We ran DFT (r2SCAN) on NaInP2O7 [No. 14] and found that its electron DOS effective mass is 0.50 m0, its effective conduction band density of states (300 K) is 8.7e+18 cm⁻³, its energy difference between the first and second conduction bands is 1.10 eV, its hole mass is 3.4 m0, its m_dh* is 4.7 m0 and its hole effective density of states (Nv) at 300 K is 2.6e+20 cm⁻³.
When Pd13Au3 intermetallic [No. 38] is calculated with DFT (r2SCAN), the minimum Pd–Pd interatomic distance is 2.76 Å and the NN Pd–Au separation is 2.77 Å.